First-principles data

## AgCsF3 (I4/mcm), ε_biax = +2.4% in the (001) plane, all other strains zero
vdW-DF-cx results
density of states within about 0.2 eV of the Fermi level: 0.249 states/eV per atom
energy relative to the unstrained cell: 5.645 meV/atom
mean in-plane stress, positive in tension: 2.102 GPa